compound & system & theory & remark & activation energy from the adsorbed reactant [eV] & reverse barrier referenced to the products adsorbed separately [eV] & E$_{TS}$ − E(gas-phase reactant) [eV] & change in transition-state energy from the clean surface, with both energies relative to the gas [eV] \\
\hline
the reaction N2H4* → NH2NH* + H* on Ru(0001) precovered with 9.8 NH per nm² & 1.02 nm² cell & rev-vdW-DF2 & this method missed its lab check on clean surfaces' barriers; the layer rearranges into a higher form than its reference, and a lower one may exist & 1.11 & 0.67 & 0.37 & 1.24 \\